Task: estimate the DFT-r2SCAN result for the N-terminated rock-salt TaN(111) / CsCl-type RuAl(110) junction (listed from the bottom up, matched at 12:8 surface cells, strained by up to 2.2%, each crystal's close-packed rows turned from the last one's by 8°) (remark: an idealized interface; a layer is distorted or partly rebuilt).
Answer: interlayer spacing (between the lower TaN and the upper RuAl) 2.86 Å, shortest N-Al distance (between the lower TaN and the upper RuAl) 3.11 Å and shortest N-Ru distance (between the lower TaN and the upper RuAl) 3.33 Å